1. OH-terminated amorphous Al2O3 (7.2 OH nm⁻²), Hf atom (bonded to 4 O, and to 3 O of the surface) of intact adsorbed Hf(OEt)4, coverage 0.45 per nm²: r²SCAN ΔSCF on r²SCAN+rVV10 geometries (remark: its lab check passed, but had no case like this; one small patch, and a learned potential made the glass; the surface is metastable, as it has a lower form; its calibration, in a metal, may not carry over; a bond of the surface opens; less sure for a transition metal in a compound) Hf 4f7/2 core-level binding energy (CLBE, from the surface's pre-adsorption vacuum level, aligned to one measured peak) 20.99 eV
2. β-Si3N4(10-10) surface with 4.5 NH2 and 4.5 NH groups per nm², Hf atom (bonded to 4 N, and to 2 N of the surface) of intact adsorbed Hf(NMe2)4, coverage 0.76 per nm²: r²SCAN ΔSCF on r²SCAN+rVV10 geometries (remark: its lab check passed, but had no case like this; its calibration, in a metal, may not carry over; less sure for a transition metal in a compound) Hf 4f7/2 core-level binding energy (CLBE, from the surface's pre-adsorption vacuum level, aligned to one measured peak) 18.66 eV
3. Ge(100)-(2×1), with one SH and one H on each dimer, and every SH on the same side of the row, Hf atom (in Cl3Hf; bonded to 3 Cl, and to 2 S of the surface) of the adsorbed product of the step S-H* + HfCl4 → S-HfCl3* + HCl, coverage 0.78 per nm²: PBEsol ΔSCF on r²SCAN+rVV10 geometries (remark: its lab check passed, but had no case like this; its calibration, in a metal, may not carry over; the product may have lower forms; less sure, as electrons probably drifted into a level that the hole pulls down; less sure for a transition metal in a compound) Hf 4f7/2 core-level binding energy (CLBE, from the surface's pre-adsorption vacuum level, aligned to one measured peak) 21.33 eV
4. fluorinated monoclinic HfO2(-111), with 18.3 F per nm², surface Hf atom (bonded to 3 O and 4 F, and to F of the adsorbate; 2.0 Å below the adsorbate-free surface's top heavy atom) beside reacted SF4 (split into F3S (with no bond to the surface) and F (on Hf)), coverage 0.76 per nm²: r²SCAN ΔSCF on r²SCAN+rVV10 geometries (remark: its lab check passed, but had no case like this; the surface is metastable, as it has a lower form; its calibration, in a metal, may not carry over; other products may be lower; less sure for a transition metal in a compound) Hf 4f7/2 core-level binding energy (CLBE, from the surface's pre-adsorption vacuum level, aligned to one measured peak) 24.85 eV
5. Ru(0001), with a quarter layer of O in hcp hollows (2×2), Hf atom (bonded to 4 O, and to O of the surface) of intact adsorbed Hf(OtBu)4, coverage 0.57 per nm²: RPBE ΔSCF on r²SCAN+rVV10 geometries (remark: its lab check passed, but had no case like this; its calibration, in a metal, may not carry over; a bond of the surface opens; less sure for a transition metal in a compound) Hf 4f7/2 binding energy (referenced to the Fermi level, calibrated to one measured line) 15.64 eV